Calculated properties

According to transition-state theory on rev-vdW-DF2//r2SCAN+rVV10, the reaction O-H* + Ru(acac)2(CO)2 → O-Ru(acac)(CO)2* + Hacac (Ru(acac)2(CO)2 = bis(acetylacetonato)dicarbonylruthenium) at a full inhibitor layer of (dimethylamino)trimethylsilane (bound by SiMe3(NMe2) + H* → SiC3H9* + C2H7N; 2.8 per nm²), less one molecule per cell, on amorphous SiO₂ with 4.1 OH/nm² (A = 1.45 nm², P = 10 Pa) (remark: not checked against measurements; crowded by its periodic images; from a constrained structure, not a true saddle; one patch of a glass that a learned potential made; the slab has a lower form; the top may be a constrained point on the way into the layer; with estimated vibrations) has a log₁₀ of the net reaction rate per surface site (s⁻¹) at 150 °C, side reactions ignored of -10.2, a log₁₀ of the net reaction rate per surface site (s⁻¹) at 250 °C, side reactions ignored of -9.0 and a log₁₀ of the net reaction rate per surface site (s⁻¹) at 350 °C, side reactions ignored of -8.2.